{"formula": "MgAl2O4 in the amorphous state", "case": "reaction Mg-O + H2O → Mg-OH + H-O of one molecule with one Mg-O bond, at one 1.97 Å bond picked for a low transition state, with the attacked Mg bonded to 5 O, and the leaving O to 1 Al and 2 Mg at angles of 94° and 137° to the bond, in the product", "xc": "r2SCAN+rVV10", "remark": "a learned potential made the glass; other bonds change too; the molecule falls apart with no barrier; the attacked bond doesn't fully break", "Bader charge of the attacked Mg [e]": 1.70, "Bader charge of the leaving O [e]": -1.52, "Bader charge of the molecule's O [e]": -1.44, "Bader charge of the transferred H [e]": 0.64}